First-principles data

Within RPBE//rev-vdW-DF2, adsorbed CF3CO on Rh(211) (remark: the same calculation in rev-vdW-DF2 missed its lab check) is found to have a ΔEf [H2O(g)/CH4(g)/HF(g)/H2(g) reference] of 4.90 eV.